First-principles data

DFT-HSE06 run on wurtzite AlN, As_N, N↑ − N↓ equivalent to 1 μB at q = +3 and 2 μB at q = +2 (remark: the spin is unsure; a lower electronic state was found; one vibration describes it poorly; such barriers missed their lab check, and real ones can be far lower) finished: height of the crossing point above the initial-state minimum in the configuration coordinate diagram, hole capture at q = +2 = 0.43 eV
DD-r2SCAN run on monoclinic HfO2 (space group P21/c), (Va_O + W_Hf) complex, at the O site with 4 Hf neighbors (average distance 2.20 Å), spin moment 2 μB in the 0 charge state and 3 μB in the -1 charge state, with the -1 charge state in a metastable structure (remark: from an extrapolated curve; such barriers missed their lab check, and real ones can be far lower) finished: classical electron-capture energy barrier from the crossing of the configuration-coordinate curves, initial charge 0 = 0.00 eV
r2SCAN on HSE06 geometries run on hexagonal La2O3 (space group P-3m1), (Va_O + Hf_La) complex, charge -2, spin 3/2, on the O site with 4 La at a mean 2.39 Å, about C3v symmetry, nucleus: O with 1 Hf at 2.02 Å and 3 La at 2.43 to 2.67 Å, 2.67 Å from the atom with the most spin, mean of 3 alike (remark: the ground state is unsure) finished: ¹⁷O quadrupolar coupling constant C_Q = -1.39 MHz, Voronoi spin population of the atom = 0.105 electrons
r2SCAN+rVV10 run on glassy Zr2Al2O7, one Kr atom, at the limiting aperture of a single model cell, centered 0.98 Å from the closest atom of the undeformed glass, with a nearest contact of 2.47 Å from diffusant Kr to network O (remark: not checked against measurements; a learned potential made the glass; bonds of the glass change; what the saddle joins is unconfirmed; the barrier is only a lower bound for its path; a lower path may be missing) finished: activation energy of permeability (peak of the lowest-barrier path across the glass, gas-phase reference) = 5.98 eV, diffusion activation energy E_D (maximum along the most favourable pathway through the glass, measured from the most stable site) = 4.05 eV, zero-point energy correction to the permeation barrier = 0.03 eV
optB88-vdW on rev-vdW-DF2 geometries run on clean (1-102) facet of α-phase Al2O3, ordered monolayer of the sulfonic acid C18H38O3S (R-SO3H → RSO3* + H*, R = octadecyl, H* on a surface anion), packing density 2.74 molecules/nm², 2 per supercell (remark: not checked against measurements) finished: grafting energy per molecule from the vapour onto the ungrafted surface (favourable when negative) = -5.44 eV
rev-vdW-DF2 run on β-Si3N4(0001) with surface densities of 6.0 nm⁻² for NH2 and 6.0 nm⁻² for NH, band of the symmetric Si-N stretch of NH bonded to two Si (mixed with the skeletal bend at Si bonded to C, N and two O; antisymmetric Si-O stretch of O bonded to C and Si; the higher in wavenumber of 2 such; one mode per cell) at the reacting site after the step N-H* + Si(nPr)(OMe)3 → N-Si(nPr)(OMe)2* + MeOH, simulation cell of 1.5 nm² (remark: not checked against measurements; the product may have lower forms) finished: IR intensity per cell from the dynamic dipole normal to the surface = 2.4 km/mol
B2GP-PLYP-D3(BJ)//ωB97X-D3(BJ) run on gas-phase dissociative ionization e⁻ + CrO2(NMe2)2 → CrO2(NMe2) + NMe2⁺ (rearranged) + 2 e⁻ (remark: not checked against measurements; the double hybrid and the other functionals disagree; spin-contaminated) finished: thermochemical onset at 0 K = 10.15 eV
DFT (LDA) run on layered hexagonal (held flat) AlN with Mg on 8.33% of the cation sites and Si on 8.33% of the cation sites, clamped to the wurtzite phase's (0001) plane at +2% biaxial strain, one quasi-random Al40Mg4Si4N48 cell (remark: not checked against measurements) finished: ΔE relative to the wurtzite film = 241.6 meV per formula unit
DD-PBE0 on HSE06 geometries run on rutile (TiO2), Mo_Ti, charge 0, spin 1, about C2h symmetry, nucleus: O with 3 Ti at 1.94 to 1.97 Å, 5.44 Å from the atom with the most spin, mean of 2 alike finished: Fermi contact hyperfine coupling a_iso of ¹⁷O = -1.11 MHz, axial component of the ¹⁷O hyperfine tensor, (A∥ − A_iso)/2 = 0.04 MHz, ¹⁷O quadrupolar coupling constant C_Q = 1.41 MHz, Voronoi spin population of the atom = 0.000 electrons
RPBE on rescaled rev-vdW-DF2 geometries run on O incorporated interstitially just under the mixed Ni–Si termination of NiSi(010), in the b < a < c setting, the most weakly bound of 6 O adatoms per cell (10.4 nm⁻²), in its most stable site up to 2.15 Å beneath the surface, the others remaining adsorbed (remark: the same calculation in rev-vdW-DF2 missed its lab check on pure metals; a whole plane shifted sideways, so it may depend on the slab's size; metastable, as a structure with another adatom moved lies lower) finished: energy referenced to oxygen adsorbed on the surface = 1.48 eV
HSE06 on r2SCAN geometries run on amorphous In-Ga-Zn oxide (In:Ga:Zn = 3:1:1), O atom (bonded to 2 In and 2 Ga; 2.81 Å from the defect) at an O vacancy (charge 0; the missing O was bonded to 1 In and 2 Ga; nearest metals In at 1.4 Å, Ga at 1.8 Å, Ga at 2.3 Å, In at 3.5 Å and In at 3.5 Å) (remark: such values missed their lab check; a learned potential made the glass; it may ionize in a larger cell) finished: ¹⁷O C_Q = 2.62 MHz
r2SCAN with semicore states run on amorphous Ga-Zn-O with Ga:Zn = 2:1, O atom (bonded to 2 Ga and 2 Zn at 1.88 to 2.13 Å) (the higher in coupling of 2 such), defect-free, melt-quenched sample 3 (remark: such values missed their lab check; a learned potential made the glass) finished: ¹⁷O C_Q = 2.92 MHz
rev-vdW-DF2//r2SCAN+rVV10 run on atomic N adsorbate on Ge(111) capped with one H per top Ge atom, coverage of 0.80 × 10¹⁴ cm⁻² (remark: not checked against measurements; at best metastable, as a reacted form is lower in r2SCAN+rVV10; a bond of the surface opens) finished: adsorption energy (negative if bound) = -2.84 eV, adsorption energy with respect to 1/2 N2(g) = 2.32 eV
rev-vdW-DF2 on r2SCAN+rVV10 geometries run on glassy MgAl2O4, one N2 molecule, at one cell's bottleneck, in a ring of 5 Al, 1 Mg and 6 O atoms, centred 1.71 Å from the nearest atom of the undisturbed glass, closest contact N to O 2.21 Å (remark: not checked against measurements; a learned potential made the glass; bonds of the glass change; the gas is partly an ion, which semilocal DFT favours; a lower path may be missing) finished: activation energy of permeability (peak of the lowest-barrier path across the glass, gas-phase reference) = 3.69 eV, diffusion activation energy E_D (maximum along the most favourable pathway through the glass, measured from the most stable site) = 2.90 eV
DFT-r2SCAN run on HfSi (space group Pnma), interstitial N next to a vacancy of Hf finished: point-defect relaxation volume from a 192-site supercell calculation = -1.4 Å^3, shortest defect–Si distance = 1.93 Å, N–vacancy-centre distance = 1.72 Å, Bader charge on the N point-defect atom = -2.02 e
r2SCAN+rVV10//rev-vdW-DF2 run on reaction 2 CoCp(CO)2(g) + 9 AlH3(N(CH3)3)(g) → Co2Al9(s) + 9 N(CH3)3(g) + 2 CH3CHCH2(g) + 2 C2H4(g) + 4 CO(g) + 17/2 H2(g) (remark: this method missed its lab check, putting depositions too far uphill) finished: reaction energy without zero-point or thermal corrections = -1.42 eV, ΔG_rxn (200 °C, each gas at 1 bar) = -10.39 eV, ΔG_rxn (300 °C, each gas at 1 bar) = -12.25 eV, ΔG_rxn (400 °C, each gas at 1 bar) = -14.12 eV
PBE0-D3(BJ)/SMD//B3LYP-D4 run on aqueous Si(OSiH3)(OH)2-OSiH3 + F⁻ reaction (Si–O cleavage, SiO2 cluster model), associative attack at 1 molar etchant, with 6 more water molecules included explicitly (remark: this method missed its lab check; the change with temperature is unreliable) finished: per-bond log10 TST rate (rate in s⁻¹) for 1 M etchant at T = 80 °C = 2.3
DFT-r2SCAN run on amorphous Ga-Zn-O with Ga:Zn = 5:1, O atom (bonded to 3 Ga; 2.77 Å from the defect) (the lower in shift of 2 such) at an O vacancy holding one H (charge +1; as H on metal; the missing O was bonded to 2 Ga and 1 Zn; nearest metals Ga at 2.0 Å, Ga at 2.0 Å, Zn at 2.6 Å, Ga at 3.1 Å and Ga at 3.3 Å) (remark: not checked against measurements; a learned potential made the glass; without the cell's charged background, about 0.2 eV higher per unit of positive charge; with the core hole its sign may differ) finished: initial-state O 1s core-level binding energy shift relative to the O average in the defect-free film = -0.43 eV, initial-state O 1s core-level binding energy shift relative to the same atom in the defect-free structure = 0.20 eV
ωB97X-D3(BJ) run on gas-phase reaction MoO2(NH2)Cl + NH3 → MoO2(NH2)2 + HCl finished: activation entropy ΔS‡ at 298 K and 1 bar for the singlet pathway from isolated reactants = -146.5 J/(mol K), ZPE contribution to ΔH‡ relative to the separated reactants on the singlet surface = -6.1 kJ mol⁻¹
ωB97X-D3(BJ) run on gaseous Zr(OMe)4(NCMe)⁺, doublet, cation of: (acetonitrile)tetramethoxozirconium finished: net atomic charge of zirconium in the Hirshfeld scheme = 0.83 e, lowest Hirshfeld charge on a single methoxo ligand = -0.15 e, max. Hirshfeld charge per OMe ligand = 0.27 e, Hirshfeld charge on the acetonitrile ligand = 0.34 e, Hirshfeld spin density on Zr = 0.00, lowest Hirshfeld spin density on a single methoxy group = 0.00
binary-encounter-Bethe (BEB) theory on G0W0 levels//ωB97X-D3(BJ) run on gaseous WF3, name: tungsten trifluoride (remark: not checked against measurements; a ground state's spin is unsure) finished: 10 eV total electron ionisation (EI) cross-section = 0.105 Å², 12 eV total electron ionisation (EI) cross-section = 0.456 Å², 15 eV total electron ionisation (EI) cross-section = 0.933 Å², 20 eV total electron ionisation (EI) cross-section = 2.43 Å², 30 eV total electron ionisation (EI) cross-section = 4.92 Å², 50 eV total electron ionisation (EI) cross-section = 7.28 Å²
CCSD(T)//ωB97X-D3(BJ) run on gas-phase reaction WO2Cl2 + CH3SH → WO2(CH3S)Cl + HCl (remark: the same calculation in ωB97M-V missed its lab check on activation energies; its basis overbinds saddles with such heavy atoms, so the barrier is probably too low) finished: singlet TS enthalpy relative to isolated reactants (T = 298 K) = 50.3 kJ mol⁻¹
PBEsol ΔSCF on r2SCAN+rVV10 geometries run on adsorbate-free Rh(111), surface Rh atom (bonded to 9 Rh, and to 2 C of the adsorbate; 0.2 Å above the adsorbate-free surface's top heavy atom) beside the adsorbed product of the step Et* → CH2=CH2* + H* (earlier: Et is adsorbed alone), coverage 1.01 × 10¹⁴ cm⁻² (remark: the product may have lower forms) finished: Rh 3d5/2 BE (vs. E_F, one-point calibration to experiment) = 307.18 eV, Rh 3d5/2 relative binding energy (substrate line set to zero) = -0.04 eV
DFT-HSE06 run on rutile SnO2 (space group P42/mnm), Pt on Sn's site, in its lowest form at each charge (remark: the supercell may bias an open shell's anisotropy; not checked against measurements) finished: ΔE_f (q = +1, E_F = E_VBM) at a hydrostatic volume change ΔV/V_0 = -1.5% = -96 meV, ΔE_f (q = +1, E_F = E_VBM) at a hydrostatic volume change ΔV/V_0 = +1.5% = 91 meV, change in defect formation energy at -2% biaxial strain in the (001) plane for charge state +1, with the Fermi level at the VBM = -236 meV, change in defect formation energy at +2% biaxial strain in the (001) plane for charge state +1, with the Fermi level at the VBM = 200 meV, formation energy relative to the unstrained crystal at -1% strain under [100] uniaxial stress, charge +1, Fermi energy at the valence band edge = -26 meV, formation energy relative to the unstrained crystal at +1% strain under [100] uniaxial stress, charge +1, Fermi energy at the valence band edge = 20 meV
G0W0@ωB97X-D3(BJ)//ωB97X-D3(BJ) run on gaseous Hf(OiPr)2, name: diisopropoxohafnium (remark: not checked against measurements) finished: IE of occupied level 1, numbered from the top with degenerate levels merged = 6.4 eV, IE of occupied level 2, numbered from the top with degenerate levels merged = 10.5 eV, IE of occupied level 3, numbered from the top with degenerate levels merged = 10.9 eV, IE of occupied level 4, numbered from the top with degenerate levels merged = 13.0 eV, IE of occupied level 5, numbered from the top with degenerate levels merged = 13.0 eV, IE of occupied level 6, numbered from the top with degenerate levels merged = 13.5 eV
HSE06 on r2SCAN geometries run on amorphous In-Ga-Zn oxide (In:Ga:Zn = 2:3:1), O atom (bonded to 1 In, 1 Ga and 2 Zn; 2.53 Å from the defect) at interstitial H (charge -1; as H on metal; nearest metals In at 1.8 Å, Zn at 1.9 Å, Ga at 2.3 Å, In at 2.6 Å and In at 3.5 Å) (remark: such values missed their lab check; a learned potential made the glass; usually not the lowest form at this charge; includes a lasting rearrangement of the glass) finished: ¹⁷O C_Q = -3.15 MHz
PBEsol on HSE06 geometries run on baddeleyite (ZrO2), (Ta_Zr + La_Zr) complex, charge +1, spin 1/2, about C1 symmetry, nucleus: O with 1 Ta at 2.02 Å, 1 Zr at 2.08 Å, 1 O at 2.09 Å and 1 La at 2.40 Å, 2.09 Å from the atom with the most spin (remark: a lower, rearranged state exists) finished: Fermi contact hyperfine coupling a_iso of ¹⁷O = -38.7 MHz, axial component of the ¹⁷O hyperfine tensor, (A∥ − A_iso)/2 = -57.6 MHz, ¹⁷O quadrupolar coupling constant C_Q = -5.07 MHz, Voronoi spin population of the atom = 0.359 electrons
RPBE//rev-vdW-DF2 run on reaction SiH3N(CH3)2* → N(CH3)2* + SiH3* on Si-terminated C54-TiSi2(111) precovered with 1.7 C6H6 per nm², A = 1.82 nm² (remark: the barrier may be too high, as the path starts above the reactants' lowest state; any barrier to entering the layer is left out) finished: saddle-point energy with respect to the gaseous reactant = 0.32 eV
RPBE run on AuSn (space group P63/mmc), NiAs structure, sheared on the (0001) plane in the [2-1-10] direction, all other stresses zero (remark: not checked against measurements; in r2SCAN an instability sets in before the peak) finished: engineering shear strain at peak shear stress = 21 %
RPBE//rev-vdW-DF2 run on elementary step *SiBr2Cl → *SiBrCl + *Br over Sc/Si-terminated ScSi(010) (lattice parameters ordered c < a < b) (remark: the saddle has no imaginary mode on a rigid slab; the barrier may be too low, as DFT didn't follow the whole path) finished: forward barrier E_a,fwd, referenced to the adsorbed reactant = 0.02 eV
RPBE//rev-vdW-DF2 run on F abstraction from adsorbed Al(N(CH3)2)3F, yielding Al(N(CH3)2)3* + F*, on the Al-terminated (110) surface of D023 ZrAl3 (remark: this method puts whole depositions too far uphill) finished: ΔE_rxn (species adsorbed separately) = -0.36 eV
DFT-r2SCAN run on a-In–Ga–Zn–O with cation ratio In:Ga:Zn = 1:3:6, Ga atom (bonded to 4 O; 2.63 Å from the defect) at interstitial H (charge -1; as a hydroxyl; nearest metals Zn at 2.4 Å, Zn at 2.4 Å, Ga at 2.6 Å, In at 2.7 Å and Ga at 3.0 Å) (remark: not checked against measurements; a learned potential made the glass; metals trap two of the electrons, and in HSE06 such forms are almost never as stable as charge +1; includes a lasting rearrangement of the glass; without the cell's charged background, about 0.2 eV higher per unit of positive charge; with the core hole its sign may differ) finished: initial-state Ga 1s core-level binding energy shift relative to the Ga average in the defect-free film = -0.17 eV, initial-state Ga 1s core-level binding energy shift relative to the same atom in the defect-free structure = -0.28 eV